LaIrZn [P-62m]
functional: r2SCAN
formation energy: -0.7 eV/atom

InGeTe<sub>3</sub> [#162]
functional: r²SCAN+D3(BJ)
formation energy: -0.3 eV/atom

CaSn<sub>2</sub>S<sub>3</sub> [#139]
functional: HSE06
formation energy: -1.0 eV/atom

Cu<sub>4</sub>CaCdSi<sub>2</sub>Te<sub>8</sub> [#38]
functional: HSE06
formation energy: -0.4 eV/atom